Calculated properties

cubic titanium trialuminide was studied in rev-vdW-DF2, where its formation energy equals -0.4 eV per atom. Experimentally, TiAl3 (I4/mmm) has a formation enthalpy of -34 kcal/mol.